DFT results

monoclinic SrBa3Ra2Se6 (Cm, #8) by DFT (r2SCAN) → mean atomic volume 36.8 Å³/atom
tetragonal AlZnCu4TiSc (P4/mmm, #123) by PET-OMAD-S (machine-learned potential) → E_f -0.31 eV/atom